Computed values

wurtzite-type ZnO with calcium substituted on 4.17% of the cation sites, zero pressure, one Zn46Ca2O48 SQS
functional: DFT-PBEsol
remark: not checked against measurements
cell parameter a: 3.249 Å
c-axis lattice parameter: 5.226 Å

zinc blende GaN with Zn on 4.17% of the cation sites and Si on 4.17% of the cation sites, stress-free, one quasi-random Ga44Zn2Si2N48 cell
functional: DFT (r2SCAN)
remark: not checked against measurements
cell parameter a: 4.488 Å

layered hexagonal (held flat) Zn0.67Mg0.33O with Y on 8.33% of the cation sites and compensating vacancies on 4.17% of the cation sites, stress-free, one quasi-random Zn26Mg16Y4O48 cell
functional: DFT (LDA)
remark: not checked against measurements
cell parameter a: 3.452 Å
c-axis lattice parameter: 4.299 Å

wurtzite-phase ZnO in which selenium occupies 4.17% of the anion positions, Zn48O46Se2 periodic cell, no epitaxial constraint, relaxed lattice
functional: DFT (LDA)
remark: not checked against measurements
cell parameter a: 3.216 Å
c-axis lattice parameter: 5.199 Å

rock salt Ga0.75Sc0.25N with Al on 50% of the cation sites, stress-free, one quasi-random Al24Sc12Ga12N48 cell
functional: DFT (LDA)
cell parameter a: 4.178 Å

wurtzite AlN alloyed with Mg and Hf at 8.33% and 8.33% of the cation sites, respectively, (0001) film, ε_xx = ε_yy = -3%, single SQS cell (Al40Mg4Hf4N48)
functional: DFT (r2SCAN)
remark: not checked against measurements
cell parameter a: 3.080 Å
c-axis lattice parameter: 5.112 Å

anatase TiO2 co-doped with 1 Y on Ti and 1 Cl on O sites per 8 formula units, relaxed to zero stress, lowest-energy configuration sampled, SG P1, axes as in ideal anatase, a ≤ b
functional: DFT (LDA)
remark: not checked against measurements; functionals give different space groups
lattice parameter along the a axis: 3.783 Å
lattice parameter b: 3.822 Å
c-axis lattice constant: 9.901 Å
V per formula unit: 35.74 Å3
maximum deviation from 90° of the angles between lattice vectors: 3.0 deg

polar orthorhombic (Pca21) Hf0.5Zr0.5O2 with Sr on 3.12% of the cation sites and compensating vacancies on 1.56% of the O sites, (111) film at -2% biaxial strain, one quasi-random Zr16Hf15SrO63 cell
functional: DFT (LDA)
remark: not checked against measurements
cell parameter a: 5.163 Å
lattice constant b: 4.970 Å
c-axis lattice parameter: 5.004 Å

sphalerite-structure Al0.75Sc0.25N:Lu (2.08 at.% of cations), zero pressure, one Al35Sc12LuN48 SQS
functional: r²SCAN+rVV10
remark: not checked against measurements
cell parameter a: 4.505 Å

wurtzite Al0.75Sc0.25N alloyed with Ca and Zr at 2.08% and 2.08% of the cation sites, respectively, zero pressure, one Al34Sc12ZrCaN48 SQS
functional: r²SCAN+rVV10
remark: not checked against measurements
cell parameter a: 3.244 Å
c-axis lattice parameter: 5.022 Å

polar orthorhombic (Pca21) ZrO2 with Y on 12.5% of the cation sites and F on 6.25% of the anion sites, stress-free, one quasi-random Zr28Y4O60F4 cell
functional: DFT (r2SCAN)
remark: not checked against measurements
cell parameter a: 5.311 Å
lattice constant b: 5.112 Å
c-axis lattice parameter: 5.151 Å

wurtzite-type AlN with ytterbium substituted on 25% of the cation sites, zero pressure, one Al36Yb12N48 SQS
functional: hybrid DFT (HSE06)
remark: not checked against measurements
cell parameter a: 3.273 Å
c-axis lattice parameter: 5.087 Å